[DFT-r2SCAN] CsRbAg2PdTe3 (P21/m), (001) surface (remark: on (001), next to Ag, Rb and Te): barrier to splitting gaseous O2 in r2SCAN = 0.23 eV, barrier to splitting adsorbed O2 in r2SCAN = 0.61 eV, transition-state energy for splitting O2 in r2SCAN = 0.23 eV, energy of O2's fragments side by side in r2SCAN = -1.57 eV